Simulation summary

Within DFT-HSE06, Li2NaInCl6 [R3] (-0.8% biaxial strain in the (10-10) plane) is found to have a cell length c of 17.94 Å, a calculated density of 2.729 g/cc, a mean nearest-neighbour distance of 2.516 Å, a minimum first-shell coordination distance d<sub>min</sub> of Na of 2.707 Å, a largest Na–ligand distance in the first coordination shell of 2.894 Å and a strain component in the direction normal to (10-10) of 0.663 %.